Simulation summary

Within r²SCAN, AlB4N4P (space group No. 8) is found to have a mean distance from B to its 3 nearest neighbours of 1.646 Å and a mean distance from Al to its 3 nearest neighbours of 1.850 Å. Within r²SCAN, Al4BN4P (space group No. 8) is found to have a mean distance from B to its 3 nearest neighbours of 1.657 Å and a mean distance from Al to its 3 nearest neighbours of 1.936 Å.